Computed values

- V11Ir (001) surface (Immm), 12.5 Å thick film: PBEsol workfunction 4.8 eV
- Fe2CoPdNi2, (100)-oriented slab, around 11 Å in thickness, indices relative to the ordered structure's axes, outermost Ni exchanged for Mn: PBEsol total magnetic moment per atom 1.8 μ_B/atom
- Ga7AlP8 (Pm), Va_{Ga}^{0} center (site 1 of 5), calculated in a cell of 32 atoms: PBE0 calculated largest spacing between adjacent energy levels near the Fermi level 1.409 eV, total spin moment per cell 3 Bohr magnetons, largest atomic spin magnetic moment 0.398 Bohr magnetons
- BaMg3 (P63/mmc), (10-11) surface, 8.2 Å film: LDA (remark: doubtful: it includes the strain energy of another functional's geometry) specific surface energy 0.5 J/m^2
- Mg2LaAu4Zn (11-20) surface (R-3m), 11.3 Å thick film: r2SCAN specific surface energy 0.9 J/m^2
- Y2ScAu2 (P4/mbm), O_{i}^{0} center, calculated in a cell of 30 atoms: PBEsol electronic density of states near the Fermi level (within about 0.4 eV) 1.044 states/eV per atom
- LaPd8Cu4 (C2/m), neutral Pd vacancy (14-fold site), 26-atom cell, from the pure elements: r²SCAN+SOC (remark: doubtful: it includes the strain energy of another functional's geometry) energy of formation 1.4 eV
- L12-ordered Fe3Pt, Cu_{Fe} center, 1-in-24 replacement: LDA electronic density of states near the Fermi level (within about 0.4 eV) 1.509 states/eV per atom, spin polarization P close to the Fermi level -4.13 %, total spin moment per cell 57.22 Bohr magnetons, largest atomic spin magnetic moment 2.431 Bohr magnetons
- SnSiGe2 (110) surface (Imm2), d_slab = 11.8 Å, hydrogen termination: PBEsol γ (relative to bulk and molecular H2) 0.307 J/m^2
- Ca2SnS4 (Pbam), (100) surface, 17.6 Å film: PBEsol E_vac − E_VBM 5.4 eV
- orthorhombic SiSe2: B3LYP calculated largest spacing between adjacent energy levels near the Fermi level 3.004 eV, calculated energy gap between occupied and unoccupied states 3.004 eV; vs observed: SiSe2 (phase not stated): band gap = 2.4 eV
- HZnOF (Pnma), Hg substituting for Zn, 1 in 8: r2SCAN lattice constant a 10.48 Å, lattice parameter b 3.191 Å, length of lattice vector c 4.661 Å, average distance from the dopant site to its 6 nearest neighbors 2.321 Å, relative change in volume per atom 4.390 %
- ferroelectric RbH2PO4 (Fdd2), neutral H vacancy, 32-atom cell: HSE06 calculated largest spacing between adjacent energy levels near the Fermi level 5.060 eV, calculated energy gap between occupied and unoccupied states 1.700 eV, total spin moment per cell 1 Bohr magnetons, largest atomic spin magnetic moment 0.552 Bohr magnetons
- Fe3Co5 (P3m1): PBEsol elastic stiffness c13 107.3 GPa, elastic stiffness c33 416.4 GPa, elastic stiffness c44 87.36 GPa, largest atomic spin magnetic moment 2.091 Bohr magnetons, νH 0.291, longitudinal sound velocity vl (polycrystalline) 6.327 km/s
- Ba2CrF6 (Cmce): HSE06 total magnetic moment per atom 0.4 μ_B/atom
- RbSnBi (P63mc), neutral Rb vacancy, 24-atom cell: r2SCAN average outward movement of the atoms coordinating the defect site -0.020 Å, largest host-atom relaxation distance 0.057 Å
- tavorite LiNiSO4F, Va_{S}^{0} center, 32-atom supercell, referenced to the pure elements: PBEsol energy of formation 8.9 eV
- Zr3CN2 (P-6m2), O substituting for N (site 1 of 2), 1 in 12: HSE06 (remark: doubtful: the average over energy may be far from the value at the Fermi level itself, and can even change the other way) electronic density of states near the Fermi level (within about 0.4 eV) 0.213 states/eV per atom
- K2PbZrSe4 (P2/m), Va_{Pb}^{0} center, 32-atom supercell, referenced to the pure elements: BLYP (remark: doubtful: it includes the strain energy of another functional's geometry) energy of formation 2.3 eV
- Mg6IrPd2 (P-3m1), Va_{Mg}^{0} center (next to 1 Ir, 3 Mg and 3 Pd), calculated in a cell of 36 atoms: AM05 electronic density of states near the Fermi level (within about 0.4 eV) 0.399 states/eV per atom
- Co2Pd3 (10-11) surface (R-3m), 6.9 Å thick film: PBEsol electronic density of states near the Fermi level (within about 0.2 eV) 1.528 states/eV per atom, spin polarization P close to the Fermi level -44.02 %, largest atomic spin magnetic moment 1.980 Bohr magnetons
- Fe2GaAl (P4/mmm), Va_{Al}^{0} center, calculated in a cell of 32 atoms: r2SCAN (remark: doubtful) total spin moment per cell 30.34 Bohr magnetons
- Nb3Cu2Al4 (C2/m): r2SCAN average distance from Nb to its 14 nearest neighbors 2.877 Å
- Lu2Te3 (001) surface (Fddd), 18.9 Å thick film: PBEsol calculated Eg^dir 0.596 eV
- Cu4AlGa3Se2Te6 (P1): r2SCAN (remark: doubtful: the gap is so narrow that the bands may be crossed or inverted) calculated bandgap energy 0.1 eV
- Cr4AlGeC2 (11-20) surface (P-6m2), 5.7 Å thick film: HSE06 (remark: doubtful) workfunction 4.1 eV
- RhCoPt2 (11-20) surface (R-3m), 9.4 Å thick film: LDA (remark: doubtful: it includes the strain energy of another functional's geometry) specific surface energy 2.9 J/m^2
- Ta6Mo (I4/mmm), Sn substituting for Ta (site 2 of 3), 1 in 30: r2SCAN substitution energy E_sub -0.2 eV
- Na3Tl2Br5 (100) surface (C2/m), 12.6 Å thick film: HSE03+SOC calculated Eg^dir 3.693 eV
- In2AlN3 (P6_3mc), Va_{N}^{0} center (next to 3 Al and 1 In), 48-atom supercell, referenced to the pure elements: PBEsol energy of formation 3.4 eV
- Y3CuZn2 (110) surface (P4/mmm), 9.8 Å thick film: HSE12 (remark: doubtful: it includes the strain energy of another functional's geometry) specific surface energy 1.2 J/m^2
- Ti2CoIrAs2 (P-4m2): r2SCAN G_Hill 82.50 GPa, polycrystalline Young's modulus (Hill) 214.7 GPa, ΔE_mix vs. F-43m TiIrAs and F-43m TiCoAs 25.44 meV per atom, νH 0.301, longitudinal sound velocity vl (polycrystalline) 5.775 km/s, aggregate shear-wave velocity VS 3.080 km/s